Computed values

The reaction O-H* + Hf(NEtMe)4 → O-Hf(NEtMe)3* + HNEtMe (Hf(NEtMe)4 = tetrakis(ethylmethylamido)hafnium) on model SiOCH: methylated a-SiO2, 2.8 Si-CH3 nm⁻², 1.4 OH nm⁻² (supercell area 1.45 nm², p_gas = 10 Pa) was studied in transition-state theory on ωB97M-V//r2SCAN+rVV10 (remark: r2SCAN+rVV10 missed its lab check on sticking probabilities; an upper limit; no saddle was found; one patch of a glass that a learned potential made; the slab may have a lower form), where its log10(r_net / s⁻¹) per site at 150 °C, competing reactions neglected equals 4.1, its log10(r_net / s⁻¹) per site at 250 °C, competing reactions neglected equals 4.1, its log10(r_net / s⁻¹) per site at 350 °C, competing reactions neglected equals 4.0 and its log10(r_net / s⁻¹) per site at 450 °C, competing reactions neglected equals 4.0.
The reaction N-H* + Hf(NMe2)4 → N-Hf(NMe2)3* + HNMe2 (Hf(NMe2)4 = tetrakis(dimethylamido)hafnium) at a full inhibitor layer of pivalic acid (bound by tBuCOOH + NH2* → C5H9O2* + NH3; 3.4 per nm²), less one molecule per cell, on amorphous Si3N4 surface with 4.3 NH2 nm⁻² and 4.3 NH nm⁻² (supercell area 1.16 nm², p_gas = 10 Pa) was studied in transition-state theory on ωB97M-V//r2SCAN+rVV10 (remark: not checked against measurements; its edge-sharing tetrahedra may be unusually reactive; one patch of a glass that a learned potential made; the slab has a lower form; with estimated vibrations), where its log10(r_net / s⁻¹) per site at 150 °C, competing reactions neglected equals -24.8, its log10(r_net / s⁻¹) per site at 250 °C, competing reactions neglected equals -21.3 and its log10(r_net / s⁻¹) per site at 350 °C, competing reactions neglected equals -19.0.
The reaction Hf(NMe2)4 → C8H23HfN4* + H* (by C-H scission; Hf(NMe2)4 = tetrakis(dimethylamido)hafnium) at a full inhibitor layer of bis(dimethylamino)dimethylsilane (bound by SiMe2(NMe2)2 → SiC6H17N2* + ½ H2; 1.9 per nm²) on clean ruthenium (0001) surface (supercell area 1.57 nm², p_gas = 10 Pa) was studied in transition-state theory on r2SCAN+rVV10 (remark: not checked against measurements; assumes that the H is carried off; the inhibitors move aside, over an unknown barrier; with estimated vibrations), where its log10(r_net / s⁻¹) per site at 150 °C, competing reactions neglected equals -10.3, its log10(r_net / s⁻¹) per site at 250 °C, competing reactions neglected equals -9.6 and its log10(r_net / s⁻¹) per site at 350 °C, competing reactions neglected equals -9.1.